DFT results

## trigonal V6N (P-31m)
GGA-PBEsol results
remark: without LO-TO splitting
highest phonon wavenumber at q = 0 (without LO–TO splitting): 696 cm^-1

## cubic HfPtSi (F-43m)
LDA results
computed band gap: 1.4 eV

## La6Cu2SiGeSe14 (P3), -2.4% uniaxial strain along [1-100]
GGA-PBEsol results
volume per atom: 24 Å^3/atom

## monoclinic Co2Fe (C2/c), uniaxial ε_[010] = +2.4%, ε⊥ = 0
SevenNet-0 (machine-learned potential) results
lowest zone-center optical phonon frequency (negative if imaginary): 109.5 cm^-1